{"formula": "Ge3Si3N8", "sg": "P-6", "case": "-2.25% biaxial strain in (0001), no Poisson relaxation", "xc": "GGA-PBE", "hole mass (harmonic mean over directions) [m_e]": 1.533}
{"formula": "AgNO3", "sg": "R-3c", "xc": "GGA-PBE", "hole mass (harmonic mean over directions) [m_e]": 2.333}